DFT results

r2SCAN+rVV10//rev-vdW-DF2 run on SiCl* on Co/Si-terminated CoSi(100) (remark: the same calculation in rev-vdW-DF2 missed its lab check; the slab's lower magnetic state isn't used) finished: E_f [SiH4(g)/HCl(g)/H2(g) reference] = -1.51 eV
RPBE//rev-vdW-DF2 run on chain-C6 adsorbed on Si-terminated MnP-type RhSi(011) (axes b < a < c), chain-C6: a chain of bare carbon atoms (remark: the same calculation in rev-vdW-DF2 missed its lab check) finished: formation energy (reference species: CH4(g), H2(g)) = 13.45 eV